DFT results

Crystal; Space group; Case; Method; E_surf [J/m^2]
SnCaSr; Pnma; (201) surface; r²SCAN; 0.73